{"compound": "rhombohedral HfNa2O6W", "space_group": "No. 148", "method": "r²SCAN", "remark": "without LO-TO splitting", "highest-frequency Γ mode without LO–TO splitting [cm-1]": 939}
{"compound": "rhombohedral ordered Cd0.8Hg0.2S0.2Se0.8", "space_group": "No. 160", "system": "ε_biax = +1.6% in the (0001) plane, all other strains zero", "method": "PET-MAD-S 1.6 (machine-learned potential)", "remark": "without LO-TO splitting", "highest-frequency Γ mode without LO–TO splitting [cm-1]": 260}
{"compound": "tetragonal GaScZr", "space_group": "No. 107", "method": "PBEsol", "remark": "without LO-TO splitting", "highest-frequency Γ mode without LO–TO splitting [cm-1]": 227}
{"compound": "hexagonal InNi2Zn", "space_group": "No. 194", "method": "SevenNet-0 (machine-learned potential)", "remark": "without LO-TO splitting", "highest-frequency Γ mode without LO–TO splitting [cm-1]": 206}
{"compound": "hexagonal FScSe", "space_group": "No. 194", "method": "LDA", "remark": "without LO-TO splitting", "highest-frequency Γ mode without LO–TO splitting [cm-1]": 386}
{"compound": "Au2AgIn", "space_group": "C2/m", "method": "PBEsol", "remark": "without LO-TO splitting", "highest-frequency Γ mode without LO–TO splitting [cm-1]": 145}
{"compound": "rhombohedral Li4RaSb2", "space_group": "No. 166", "system": "-0.5% biaxial strain parallel to (0001)", "method": "PBEsol", "remark": "without LO-TO splitting", "highest-frequency Γ mode without LO–TO splitting [cm-1]": 371}
{"compound": "trigonal PtS2Se2Ti", "space_group": "No. 164", "system": "P = 6 GPa", "method": "GFN1-xTB (tight binding)", "remark": "doubtful: it relaxed to a cell whose proportions differ from the given one's by over 8%; without LO-TO splitting", "highest-frequency Γ mode without LO–TO splitting [cm-1]": 328}
{"compound": "ω-columbium", "system": "under uniaxial strain of -1.5% in the [1-100] direction", "method": "r²SCAN", "remark": "without LO-TO splitting", "highest-frequency Γ mode without LO–TO splitting [cm-1]": 203}
{"compound": "trigonal BiCsF6Zn", "space_group": "No. 149", "system": "-1.5% biaxial strain parallel to (10-10)", "method": "r2SCAN+D4", "remark": "without LO-TO splitting", "highest-frequency Γ mode without LO–TO splitting [cm-1]": 439}
{"compound": "cubic ordered Mg0.25Cd0.75S", "space_group": "No. 215", "system": "-0.8% biaxial strain parallel to (001)", "method": "PET-OMat-S (machine-learned potential)", "remark": "without LO-TO splitting", "highest-frequency Γ mode without LO–TO splitting [cm-1]": 320}
{"compound": "hexagonal CoIrV", "space_group": "No. 194", "method": "SevenNet-0 (machine-learned potential)", "remark": "without LO-TO splitting", "highest-frequency Γ mode without LO–TO splitting [cm-1]": 235}
{"compound": "GaB2Sb3", "space_group": "P3m1", "method": "PET-OMAD-S (machine-learned potential)", "remark": "without LO-TO splitting", "highest-frequency Γ mode without LO–TO splitting [cm-1]": 577}
{"compound": "B4P2AsSb", "space_group": "Amm2", "method": "r²SCAN", "remark": "without LO-TO splitting", "highest-frequency Γ mode without LO–TO splitting [cm-1]": 759}
{"compound": "monoclinic molybdenum diphosphide", "space_group": "No. 12", "system": "ε_biax = +3% in the (001) plane, all other strains zero", "method": "PBEsol", "remark": "without LO-TO splitting", "highest-frequency Γ mode without LO–TO splitting [cm-1]": 419}
{"compound": "rhombohedral BaCuGaPd", "space_group": "No. 160", "method": "r²SCAN", "remark": "without LO-TO splitting", "highest-frequency Γ mode without LO–TO splitting [cm-1]": 202}